First-principles data

* Ga2AlAs3 (No. 119), +2% biaxial strain in the (001) plane: GW (G0W0@PBE) theoretical band gap 1.07 eV